DFT results

formula; case; theory; remark; result
pristine Ru(0001); reaction SiMe3Cl → SiMe3* + Cl* (SiMe3Cl = chlorotrimethylsilane), surface cell area 1.01 nm²; rev-vdW-DF2//r²SCAN+rVV10; r2SCAN+rVV10 missed its lab check on barriers; "activation barrier relative to the adsorbed state 0.56 eV; TS energy relative to separated reactants -0.12 eV"
bare Cu(111); "reaction SiMe3Cl → C3H8ClSi* + H* (by C-H scission; SiMe3Cl = chlorotrimethylsilane), 0.88 nm² cell"; rev-vdW-DF2//r²SCAN+rVV10; r2SCAN+rVV10 missed its lab check on barriers; "activation barrier relative to the adsorbed state 1.46 eV; TS energy relative to separated reactants 1.04 eV"
Si(100)-2×1:Cl, with a single Cl on every dimer atom; reaction Cl* + Si2H6 → SiH3* + SiH3Cl, surface cell area 1.18 nm²; r²SCAN+rVV10; "this method missed its lab check on barriers; a higher saddle may lie on the way; a lower, reacted state exists; the saddle covers only part of the step"; activation barrier relative to the adsorbed state 2.37 eV
H-covered Ge(001)-2×1; reaction H* + H* → H2(g) (recombinative desorption) at the two atoms of one dimer (Ge-H and Sn-H), 2.56 nm² cell; rev-vdW-DF2//r²SCAN+rVV10; "r2SCAN+rVV10 missed its lab check on barriers; a higher saddle may lie on the way; the surface rearranged as it relaxed"; "ΔE‡ 1.54 eV; reverse barrier from the adsorbed products 0.99 eV"
bare Pt(111); "reaction Ru(C6H6)(chd) → C12H13Ru* + H* (by C-H scission; Ru(C6H6)(chd) = (benzene)(1,3-cyclohexadiene)ruthenium), 1.07 nm² cell"; rev-vdW-DF2//r²SCAN+rVV10; "r2SCAN+rVV10 missed its lab check on barriers; a lower, reacted state exists; its electronic state is in doubt; the saddle may be that of another motion"; activation barrier relative to the adsorbed state 0.56 eV
H-covered In0.5Ga0.5P(001)-2×2; reaction GaCH3(g) + H* → GaH(CH3)* (insertion in a surface bond) at a surface P atom, 1.28 nm² periodic cell with one H atom on every dimer; RPBE//r²SCAN+rVV10; "not checked against measurements; one random arrangement of the alloy"; "Ea from the adsorbed state 0.53 eV; transition state energy with respect to the isolated reactants 0.41 eV; activation energy of the reverse reaction 1.20 eV"
methylated amorphous SiO2 (a model of SiOCH), with 2.8 Si-CH3 and 1.4 OH per nm²; reaction GeH4 → GeH3* + H* (with the H going to the surface's O, opening one of the surface's Si-O bonds), 1.45 nm² cell; ωB97M-V//r²SCAN+rVV10; "r2SCAN+rVV10 missed its lab check on barriers; a lower path may exist; one patch of a glass that a learned potential made; the slab may have a lower form"; "activation barrier relative to the adsorbed state 2.97 eV; TS energy relative to separated reactants 2.64 eV"
native oxide of molybdenum, modeled as amorphous MoO3 with 4.1 OH per nm²; reaction O-H* + HfCpCl3 → O-Hf(C5H5)Cl2* + HCl (HfCpCl3 = trichloro(cyclopentadienyl)hafnium), surface cell area 1.46 nm²; r²SCAN+rVV10; "this method missed its lab check on barriers; one patch of a glass that a learned potential made"; "activation barrier relative to the adsorbed state 0.60 eV; TS energy relative to separated reactants -0.53 eV"
hydroxylated monoclinic HfO2(-111) with 2.3 terminal and 2.3 bridging OH/nm²; "reaction O-H* + O-Hf(C5H5)(NMe2)2* → (O)2Hf(C5H5)(NMe2)* + HNMe2 (later ligand exchange; following O-H* + HfCp(NMe2)3 → O-Hf(C5H5)(NMe2)2* + HNMe2; the grafted Hf is bonded to two O of the surface), 1.31 nm² supercell"; rev-vdW-DF2//r²SCAN+rVV10; "r2SCAN+rVV10 missed its lab check on barriers; a higher saddle may lie on the way"; "ΔE‡ 0.79 eV; reverse barrier from the adsorbed products 0.53 eV; ΔE‡_overall, largest rise from any state to a subsequent one, desorption step included 0.79 eV"
amorphous MgAl2O4; reaction Mg-O + H2O → Mg-OH + H-O of one molecule with one Mg-O bond, at the bond with the lowest transition state found; r²SCAN on r²SCAN+rVV10 geometries; "barely checked against measurements; a learned potential made the glass; probably about 0.2 eV too low, to judge by coupled cluster on molecules; the search is unsure in glasses with a metal; the molecule may have easier ways to react"; ΔE‡ relative to the molecule's lowest minimum beside the bond 0.02 eV
pristine Ta(110); reaction aniline → NHPh* + H* (by N-H scission), surface cell area 1.23 nm²; RPBE//r²SCAN+rVV10; r2SCAN+rVV10 missed its lab check on barriers; "activation barrier relative to the adsorbed state 0.80 eV; TS energy relative to separated reactants -0.53 eV"
bare TiN(100) slab; reaction pyrrole → NC4H4* + H* (by N-H scission, with the H going to the surface's N), surface cell area 1.16 nm²; optB88-vdW//r²SCAN+rVV10; r2SCAN+rVV10 missed its lab check on barriers; "activation barrier relative to the adsorbed state 0.65 eV; TS energy relative to separated reactants -0.13 eV"